Calculated properties

According to r2SCAN+rVV10, the reaction Ru(tmm)(CO)3 → Ru(tmm)(CO)2* + CO (Ru(tmm)(CO)3 = tricarbonyl(trimethylenemethane)ruthenium) on α-cristobalite SiO2(101) surface with 4.9 Cl atoms per nm² (A = 1.63 nm² per cell) has a Ru–Cl bond length of the newly formed bond in the product of 2.56 Å. At the ωB97M-V//ωB97X-D3(BJ) level, gaseous AlBr3 (name: aluminium tribromide) shows a VIE of 10.88 eV and a first adiabatic ionization energy of 10.43 eV. At the rev-vdW-DF2 level, H2 adsorbed on (0001)-oriented ruthenium after prior adsorption of 2.5 C₅H₅ groups per nm² (in-plane cell area 1.59 nm²) (remark: an adsorbed state may be short-lived) shows a minimum bond length from adsorbed-species hydrogen to surface ruthenium of 1.72 Å and a H–H bond length in the adsorbate of 0.97 Å. According to RPBE + Boltzmann transport, SrNi2Ge [P63/mmc] (remark: the same calculation in r2SCAN missed its lab check) has an a-axis electron mean free path at 295 K, ρλ/ρph of 9.02 nm, a λc at 295 K, electron mean free path from (ρλ)_c/ρph,c of 7.23 nm, a current-weighted electron mean free path along the a axis at 295 K of 9.23 nm and a c-axis electron mean free path at 295 K (current-weighted average) of 9.55 nm. According to r2SCAN+rVV10, a single Mo adatom on Al-substituted Co(0001) (Al in 1/4 of the top layer) (remark: not checked against measurements; the added element's arrangement is assumed) has an adatom migration barrier for hopping in the most favourable direction of 0.743 eV. At the HISS level, O vacancy in the vicinity of the a-InGaZnO4/a-Al2O3 interface (5.1 Å deep in the a-InGaZnO4 layer measured from interface 2, bonded to 2 In and 2 Zn) (remark: one site in one model; includes a wider rearrangement of the stack; not converged with the cell's size; a lower structure may be missing; the same calculation in HSE06 missed its lab check) shows an effective Hubbard correlation energy U of the defect at charge +1 of -1.45 eV. According to transition-state theory on HSE06-D3(BJ)//r2SCAN+rVV10, SiH3Cl adsorbed on pristine Si(100) with tilted dimers in a p(2×2) arrangement (1.18 nm² supercell, gas pressure 10 Pa) (remark: not checked against measurements) has a log10 of the equilibrium fractional coverage of the molecular (non-dissociated) precursor state at 250 °C, ignoring its reactions of -5.9. According to HSE, interstitial Ta in rutile TiO2 [P42/mnm] (with the pure elements as reservoirs) (remark: a lower state may be missing; an unsure finite-size correction; the guest may have taken a host atom's site; a hybrid suits this metal reservoir poorly; not checked against measurements) has a formation energy for EF in the middle of the band gap of -7.44 eV, a ground-state defect charge for EF − EV = Eg/2 of 5 e and a formation energy in the +5 charge state with the Fermi level at the valence band maximum of -15.96 eV. According to r2SCAN + a Boltzmann size-effect model, tetragonal Al3 Os2 [I4/mmm, no. 139] (single-crystalline, (110) top surface, in-plane current with I ⟂ [1-10], specularity parameter p = 0 at all surfaces) (remark: not checked against measurements; its bulk resistivity comes from a calculation that missed its lab check) has a resistivity at 295 K for a film thickness of 5 nm of 84.3 uOhm cm, a resistivity at 295 K for a film thickness of 10 nm of 63.4 uOhm cm and a resistivity at 295 K for a film thickness of 20 nm of 52.1 uOhm cm. At the HSE06 on r2SCAN+rVV10 geometries level, a stack of α-In2Se3 (fourfold side down), α-In2Se3 (fourfold side down) and α-In2Se3 (fourfold side up) (bottom to top) in AbBcA CbBaC AcBbA stacking (sites lettered from the bottom, anions in capitals) (remark: not checked against measurements) shows a calculated band-gap energy of 0.15 eV. At the r²SCAN level, an O atom (bonded to 1 In and 2 Ga; 3.17 Å from the defect) at interstitial H (charge +1; as a hydroxyl; nearest metals Zn at 2.5 Å, Zn at 2.5 Å, In at 2.8 Å, Zn at 3.4 Å and In at 3.5 Å) in amorphous InGaZnO4 of low density (5.53 g/cm³) (remark: not checked against measurements; a learned potential made the glass; without the cell's charged background, about 0.2 eV higher per unit of positive charge; with the core hole its sign may differ) shows an initial-state oxygen 1s core-electron binding energy minus its mean value in the film without defects of 0.61 eV and an O 1s BE shift (initial state only, same atom, defective minus pristine) of 0.05 eV. According to RPBE//rev-vdW-DF2, the reaction Rh(C2H4)2(Cp)* → Rh(cyclo[CCHCHCHCH])(C2H4)2* + H* on Rh(111) precovered with 3.8 NH per nm² (in-plane cell area 1.57 nm²) (remark: the reactant is unbound in this method, so this means little) has an activation energy (Ea) relative to the adsorbed reactant state of 0.53 eV. According to rev-vdW-DF2, SiHBr2_ads → SiBr2_ads + H_ads on silicon-terminated tetragonal MoSi2(112) (remark: this method missed its lab check) has an activation energy (Ea) relative to the adsorbed reactant state of 0.56 eV. According to r2SCAN+rVV10, the reaction B-C + HF → B-F + H-C of one molecule with one B-C bond in a-SiBCN containing 8 at.% H (Si28B24N54C8H10 cell) (attack on B (linked to 2 N, 1 C) with C leaving (linked to 2 B, 2 Si, at 108°/113°/114° to the breaking bond), for one representative linkage of 1.57 Å) (remark: the glass is a bond-switching model; this glass's gap and easiest reactions may be those of defects; the molecule splits at another bond first) has a ΔZPE of reaction (vs. free molecule + bare glass) of 0.14 eV. According to PBEsol on HSE06 geometries, P on N's site next to a vacancy of N in wurtzite GaN [P63mc] (charge 0, spin 1/2, about Cs symmetry, nucleus: Ga with 3 N at 1.94 to 1.99 Å, with the most spin, mean of 2 alike) has a nuclear quadrupole coupling constant (NQCC) of gallium-69 of 27.4 MHz and a ∫(ρ↑ − ρ↓) dV over the atom's Voronoi cell of 0.150 electrons. According to rev-vdW-DF2, an ordered monolayer of the phosphonic acid C6H7O3P (R-PO(OH)2 → RPO3* + H2, R = phenyl) on clean Mo(110) single-crystal surface (2-molecule cell, 4.77 molecules/nm²) (remark: this kind of calculation missed its lab check; such tilts were far too large) has a tail tilt ⟨θ⟩ from the surface normal of 7 deg. According to PBEsol on rescaled r2SCAN geometries, a freestanding 1.42-nm-thick (110)-oriented thin film of cubic Al1 Ni1 [Pm-3m, no. 221] ([001] transport, 7 ML slab, 300 K) (remark: not checked against measurements) has a conductance per unit width in the ballistic limit (Fermi energy shifted by -0.2 eV) of 17.1 G₀/nm, a conductance per unit width in the ballistic limit (Fermi energy shifted by -0.1 eV) of 17.3 G₀/nm, a conductance per unit width in the ballistic limit (Fermi energy shifted by +0.1 eV) of 17.5 G₀/nm and a conductance per unit width in the ballistic limit (Fermi energy shifted by +0.2 eV) of 17.3 G₀/nm. At the r2SCAN + spin-orbit coupling + Boltzmann transport with a constant mean free path level, CrB-type ZrPd (r2SCAN-optimized geometry with lattice parameters a < c < b) (remark: the same calculation in r2SCAN missed its lab check; the lattice has imaginary phonons at 295 K in one or more functionals) shows a low-field Hall coefficient R0 for H ∥ a at T = 295 K of -3.98 ×10⁻¹⁰ m³/C, an ordinary RH (B ∥ b, B → 0, 295 K) of 1.07 ×10⁻¹⁰ m³/C, a normal Hall coefficient at 295 K in a weak magnetic field parallel to c (negative for n-type conduction) of -3.53 ×10⁻¹⁰ m³/C and a direction-averaged ordinary low-field Hall coefficient RH at 295 K (negative for electrons) of -2.15 ×10⁻¹⁰ m³/C. At the HSE06 on r2SCAN geometries level, a Ga atom (bonded to 4 O; 2.62 Å from the defect) at an O vacancy (charge +2; the missing O was bonded to 1 In and 2 Ga; nearest metals Ga at 2.6 Å, In at 2.7 Å, Ga at 3.1 Å, Ga at 3.3 Å and Zn at 3.4 Å) in a-In–Ga–Zn–O with cation ratio In:Ga:Zn = 1:4:1 (remark: such values missed their lab check; a learned potential made the glass; includes a lasting rearrangement of the glass) shows a quadrupole interaction constant C_Q of the ⁷¹Ga nucleus of 18.9 MHz. According to r²SCAN, diffusion of the Sn_Si-V_Si complex in 4H-SiC (path: the lowest for long-range travel within one plane, charge -2) (remark: a rival form or path lies close; the supercell may bias an open shell's anisotropy; not checked against measurements) has a lowest principal value of the migration dipole tensor, P_saddle − ⟨P_ground⟩ with the ground state averaged over its orientations (positive when it dilates the lattice) of -15.5 eV, an intermediate principal component of the activation elastic dipole, saddle point minus orientation-averaged ground state (positive if it expands the crystal) of -3.9 eV and a max. principal value of the migration dipole tensor, transition state minus orientational average of the ground state (> 0 for expansion) of 14.4 eV. At the scalar-relativistic MP2 level, a pair of neutral Rh and Tl atoms in vacuum (lowest state found, E(AB) − E(A) − E(B)) (remark: not checked against measurements; lacks spin-orbit coupling, which matters here; far from CCSD(T), as second order isn't enough) shows an interaction energy at a separation of 1.8 Å of 5.488 eV and an interaction energy at a separation of 2 Å of -0.360 eV. According to transition-state theory with Eckart tunneling on PBE0-D3(BJ)//ωB97X-D3(BJ), the gas-phase abstraction Ru(dmpd)2 + CH3 → Ru(CH3C(CH2)CHC(CH2)CH2)(dmpd) + CH4 (dmpd: 2,4-dimethylpentadienyl) (remark: not checked against measurements) has a log10 of the bimolecular rate constant in cm³/(molecule·s) at 100 °C (high-pressure limit) of -15.9, a log10 of the bimolecular rate constant in cm³/(molecule·s) at 200 °C (high-pressure limit) of -15.4, a log10 of the bimolecular rate constant in cm³/(molecule·s) at 300 °C (high-pressure limit) of -15.0 and a log10 of the bimolecular rate constant in cm³/(molecule·s) at 400 °C (high-pressure limit) of -14.7. At the ωB97M-V//ωB97X-D3(BJ) level, the gas-phase dissociative electron attachment e⁻ + HfCl4(PMe3) → HfCl3(PMe3)⁻ + Cl (remark: not checked against measurements; a ground state's spin is unsure) shows a thermochemical threshold Eth(0 K) of 4.40 eV. At the HSE06 on r2SCAN+rVV10 geometries level, an unsupported 2-cation-layer ZrO2 (111) slab cleaved from the cubic Fm-3m phase (unpassivated, symmetry enforced) (remark: not checked against measurements; keeps its phase only while its symmetry is held; the k-mesh can miss a band edge) shows an electron affinity from the bulk CBM, averaged over both surfaces of 2.72 eV.